monoclinic K3La(PO4)2 (space group P21/m) by r²SCAN, with faces that a learned potential relaxed and DFT didn't → E_form of a 5 nm particle from MLFF-relaxed slabs not re-relaxed in DFT -2.747 eV atom⁻¹
tetragonal TiAu4 (space group I4/m), (301)-oriented surface by r²SCAN → work function 4.48 eV
trigonal TmAgTe2 (space group P-3m1), neutral missing Te atom by r²SCAN+rVV10 (remark: 4f moments left out) → total magnetic moment change ΔM upon vacancy formation 0.00 μB
paraelectric barium monoaluminate by G0W0@r²SCAN → theoretical electronic energy gap Eg in the G0W0 approximation 6.76 eV [experimental value: BaAl2O4 (P63): band gap = 5.8 eV (approximate)]
tetragonal CuHgTe2 (space group I-42d) by r²SCAN → total magnetic moment per atom 0.00 μB/atom
rhombohedral Na2BrCl (space group R-3m) by HSE → theoretical bandgap 5.53 eV
Tl2HgSiTe4 (space group I-42m), (110) surface by r²SCAN+rVV10 → surface energy γ 0.30 J/m^2
rhombohedral SmRh2Pt (space group R-3m) by r²SCAN → formation enthalpy -0.76 eV atom⁻¹
monoclinic HfTi2C2 (space group C2/c) by r²SCAN → total magnetic moment per atom 0.00 μB/atom
monoclinic Cu2ZnSnTe2Se2 (space group C2), Li interstitial defect by the study of a defect (r²SCAN+rVV10, against HSE06's band edges) → ΔHf of the defect at EF = E_VBM + Eg/2 in its most favorable growth limit 0.81 eV, ΔEf of the interstitial (EF at mid-gap, μ of the pure element) -1.05 eV
orthorhombic NbIr (space group Pmma), (102)-oriented surface by r²SCAN → surface energy γ 2.57 J/m^2
monoclinic aluminium fluoride (AlF3) (space group C2/m) by r²SCAN → theoretical Eg (direct) 9.28 eV [experimental value: AlF3 (R-3c): band gap = 11.0 eV (approximate value)]
SrBe3O4 (space group P-62c) by DD-RSH-CAM with spin-orbit coupling → theoretical bandgap 7.71 eV
orthorhombic MgCd2S3 (space group Cmc21) by r²SCAN+rVV10, under hydrostatic pressure → bulk modulus from hydrostatic compression 62 GPa
tetragonal CdSiSb2 (space group I-42d) by HSEsol → volume 29.3 Å³ per atom
cubic spinel zinc indate by GGA-PBEsol → volume 12.7 Å³ per atom
chalcopyrite copper indium diselenide, elements: metals by r²SCAN → minimum site-exchange energy of two unlike atoms 0.78 eV
monoclinic Ca3Mg7Pt4 (space group C2/m), (001)-oriented surface by r²SCAN → surface energy γ 0.88 J/m^2
orthorhombic La3CoGe3 (space group Imm2) by r²SCAN → theoretical bandgap 0.00 eV
CoIr2Te6 (space group C2/m) by r²SCAN → shear modulus 50 GPa, Young modulus 125 GPa
spinel Lu2MgS4 by r²SCAN+rVV10 → formation enthalpy -2.16 eV atom⁻¹
monoclinic Y2Zr3Ge4 (space group P21/c) by r²SCAN+rVV10 → formation enthalpy -1.01 eV atom⁻¹
orthorhombic ZrNiGe (space group Pnma), (101)-oriented surface by the study of a molecule's splitting in DFT (r²SCAN, on a path from the gas that only a learned potential relaxed) (remark: on (101)) → H2 dissociation barrier starting from the gas-phase molecule at the r2SCAN level 0 eV
Sc2BiTe (space group Pbcm), (211) surface by r²SCAN+rVV10 → work function 2.91 eV
triclinic Ca8La8Mn7Fe8ScO48 (space group P1) by r²SCAN+U → B0 181 GPa
tetragonal GeSi3 (space group P-4m2), Mg interstitial defect by a hydrogen-like model (on r²SCAN's band mass) (remark: a hydrogen-like estimate) → depth of the donor charge transition level from the CBM 0.03 eV, min(ET − EV, EC − ET) for the deepest defect level 0.12 eV
orthorhombic Y3IrO (space group Cmcm), (130)-oriented surface by r²SCAN → surface energy γ 1.07 J/m^2
LaNi2Zn3 (space group P6/mmm) by r²SCAN → average vacancy-set energy 1.33 eV
orthorhombic Ba2P2S5 (space group Pca21) by derived from HSE06, and from the study of doping limits (r²SCAN+rVV10, against HSE06's band edges) → width of the Fermi-level window between the doping limits 0.21 eV
ScNi4Sn (space group F-43m), (100) surface, no spin by r²SCAN → work function 3.68 eV
orthorhombic NbMo (space group Cmmm), (010)-oriented surface, sites: 2 by RPA, on RPBE's structures → RPA adsorption energy of CO -1.79 eV
hexagonal MgAu2Ga (space group P63/mmc), (11-22)-oriented surface by r²SCAN+rVV10 → surface energy γ 1.26 J/m^2